N12 gives a Nb-for-Hf substitution in Hf₂Ni₉As [P4/mmm] (1-in-8 replacement) (remark: doubtful: it includes the strain energy of another functional's geometry) a ΔE_sub of 1.1 eV.

optB88-vdW gives the SrCo₂Ga₂ (100) surface [P4/nmm] (6.2 Å slab) (remark: doubtful: it includes the strain energy of another functional's geometry) a surface energy γ of 1.3 J/m^2.